Calculated properties

Calculations on the fourth transition state in the aqueous cleavage of the Si-Si bond of SiF3-SiH3 (a cluster model of silicon) by NH2O⁻ (3 further explicit waters, etchant at 1 mol/L, associative path; at this point: Si-O forms) with ωB97M-V/SMD//B3LYP-D4 yield a Wiberg index of the scissile Si–Si bond to the leaving group of 0.86, an IAO atomic charge at the Si centre of 1.62 e, a leaving Si atom charge (IAO) of 0.25 e and a Si-O Wiberg bond order (forming bond) of 0.17.